Computed values

the aqueous cleavage of the Si-H bond of Si(SiH3)F2-H (a cluster model of silicon) by HF2⁻ with NH4⁺, 3 further explicit waters, etchant at 1 mol/L, its parts already together, associative path / ωB97M-V/SMD//B3LYP-D4 (remark: this method missed its lab check; no saddle was found, so a constrained structure stands in for it) / G_rel of the 1st TS (forming Si–F bond, 25 °C, zero at separated reactants) 31.0 kJ/mol
Si-Si bond cleavage in Si(SiH₃)F₂-SiH₃ (a cluster model of silicon) by OH⁻ in aqueous solution, 6 extra explicit H2O, [etchant] = 1 M, associative pathway / ωB97M-V/C-PCM//B3LYP-D4 (remark: this method missed its lab check; in ωB97M-V/SMD it lies below a neighboring minimum, so is no barrier from that side) / G(TS1) − G(separated reactants) for Si–O bond formation with H transfer at 25 °C 18.0 kJ/mol
the aqueous cleavage of the Si-O bond of Si(C(CH3)3)(OH)2-OSiH3 (a cluster model of a low-k film or a silane's monolayer) by water, 3 further explicit waters, in pure water, associative path / ωB97M-V/SMD//B3LYP-D4 (remark: this method missed its lab check; in ωB97M-V/SMD it lies below a neighboring minimum, so is no barrier from that side) / G_rel of the 1st TS (Si–O formation with 2-fold H transfer, 25 °C, separated reactants as reference) 115.2 kJ/mol / free energy of the second transition state (Si–O bond breaking and hydrogen transfer) with respect to the isolated reactants at 25 °C 112.5 kJ/mol
aqueous Si-Si bond cleavage of Si(OH)F-Si by water with H₃PO₄ assisting, ten-atom silicon cage capped with H, edge site, as on the (100) face (cluster model), 3 extra explicit H2O, [etchant] = 1 M, associative pathway / r2SCAN-D4/SMD//B3LYP-D4 (remark: this method missed its lab check; in ωB97M-V/SMD it lies below a neighboring minimum, so is no barrier from that side) / G(TS1) − G(separated reactants) for Si–O bond formation with H transfer at 25 °C 66.2 kJ/mol
cleavage of the Si–H bond in Si(SiH₃)₂(OH)-H (Si cluster model) by aqueous OH⁻, 3 extra explicit H2O, [etchant] = 1 M, associative pathway / ωB97M-V/SMD//B3LYP-D4 (remark: this method missed its lab check; no saddle was found, so a constrained structure stands in for it) / G_rel of the 1st TS (forming Si–O bond, 25 °C, zero at separated reactants) 30.7 kJ/mol / Gibbs energy at 25 °C of the second transition state, where the silicon–hydrogen bond breaks, referenced to infinitely separated reactants 36.8 kJ/mol
cleavage of the Si–Ge bond by aqueous HF₂⁻ in the Si(OH)F₂-GeH₃ cluster model of SiGe, 3 extra explicit H2O, [etchant] = 1 M, associative pathway / ωB97M-V/C-PCM//B3LYP-D4 (remark: this method missed its lab check) / G_rel of the 1st TS (forming Si–F bond, 25 °C, zero at separated reactants) 14.7 kJ/mol / ΔG(INT1, adduct) at 25 °C relative to separated reactants -4.1 kJ/mol / ΔG(TS2) vs. separated reactants (Si–F formation, 4 H transfers, 25 °C) 34.1 kJ/mol / ΔG(IM2) relative to isolated reactants (adduct, T = 25 °C) -17.9 kJ/mol / G_rel of the 3rd TS (Si-Ge bond-breaking step, T = 25 °C, zero at isolated reactants) 28.7 kJ/mol / Gibbs energy at 25 °C of the third reaction intermediate (bond broken, new group bonded to the center) minus that of the separated reactants 7.4 kJ/mol
GeH₂(OH)-SiH₃ + NH₄⁺/F⁻ (aqueous Ge–Si cleavage, SiGe cluster model), 1 M pre-complexed etchant, +3 explicit H2O, associative route / ωB97M-V/C-PCM//B3LYP-D4 (remark: this method missed its lab check; no saddle was found, so a constrained structure stands in for it) / G_rel of the 1st TS (forming Ge–F bond, 25 °C, zero at separated reactants) 49.7 kJ/mol / Gibbs energy at 25 °C of the second transition state, where the germanium–silicon bond breaks, referenced to infinitely separated reactants 133.3 kJ/mol
wet-etch reaction in which aqueous OH⁻ breaks the Ge-Ge bond of germanium modeled as a GeH₂(GeH₃)-GeH₃ cluster, 1 extra explicit H2O, 1 M etchant, direct path, no adduct / LC-ωPBE-D3(BJ)/SMD//B3LYP-D4 (remark: this method missed its lab check; no saddle was found, so a constrained structure stands in for it; with so few waters the separated reactants lie too high, so the etchant seems too reactive) / ΔG(TS1) vs. separated reactants (Ge-O forms, Ge-Ge breaks, 25 °C) 81.0 kJ/mol